Simulation summary

[HSE06 with spin-orbit coupling] AcRbS₂ (P6₃/mmc, no. 194): ΔEg (smallest vertical gap minus band gap, HSE06 with SOC) = 0.03 eV, HSE06 band gap reduction due to spin-orbit coupling = 0.02 eV
[HSE06 with spin-orbit coupling] RaBaPbTeO6 (I-4): ΔEg (smallest vertical gap minus band gap, HSE06 with SOC) = 1.18 eV, HSE06 band gap reduction due to spin-orbit coupling = 0.18 eV
[HSE06 with spin-orbit coupling] AlAsTe₂Zn₂ (P3m1, no. 156): ΔEg (smallest vertical gap minus band gap, HSE06 with SOC) = 0.00 eV, HSE06 band gap reduction due to spin-orbit coupling = 0.30 eV
[HSE06 with spin-orbit coupling] Br₆RaTh (R3̄, no. 148): ΔEg (smallest vertical gap minus band gap, HSE06 with SOC) = 0.13 eV, HSE06 band gap reduction due to spin-orbit coupling = 0.13 eV
[HSE06 with spin-orbit coupling] BiS₃Si (P2₁/c, no. 14): ΔEg (smallest vertical gap minus band gap, HSE06 with SOC) = 0.09 eV, HSE06 band gap reduction due to spin-orbit coupling = 0.36 eV
[HSE06 with spin-orbit coupling] MgPoSiTe₄ (I4̄, no. 82): ΔEg (smallest vertical gap minus band gap, HSE06 with SOC) = 0.21 eV, HSE06 band gap reduction due to spin-orbit coupling = 0.38 eV
[HSE06 with spin-orbit coupling] Cu₂GaSe₄Tl (I4̄2m, no. 121): ΔEg (smallest vertical gap minus band gap, HSE06 with SOC) = 0.00 eV, HSE06 band gap reduction due to spin-orbit coupling = 0.07 eV
[HSE06 with spin-orbit coupling] AgBi₂KO₄ (C2/m, no. 12): ΔEg (smallest vertical gap minus band gap, HSE06 with SOC) = 0.08 eV, HSE06 band gap reduction due to spin-orbit coupling = 0.10 eV
[HSE06 with spin-orbit coupling] Ba₃Li₄N₆Ti₂ (C2/m, no. 12): ΔEg (smallest vertical gap minus band gap, HSE06 with SOC) = 0.00 eV, HSE06 band gap reduction due to spin-orbit coupling = 0.00 eV
[HSE06 with spin-orbit coupling] B₆Ba₃O₁₆Si₂ (P1̄, no. 2): ΔEg (smallest vertical gap minus band gap, HSE06 with SOC) = 0.10 eV, HSE06 band gap reduction due to spin-orbit coupling = 0.00 eV
[HSE06 with spin-orbit coupling] PbSnO3 (R-3): ΔEg (smallest vertical gap minus band gap, HSE06 with SOC) = 0.09 eV, HSE06 band gap reduction due to spin-orbit coupling = 0.16 eV
[HSE06 with spin-orbit coupling] BiK₂ScTe₄ (P2/c, no. 13): ΔEg (smallest vertical gap minus band gap, HSE06 with SOC) = 0.07 eV, HSE06 band gap reduction due to spin-orbit coupling = 0.86 eV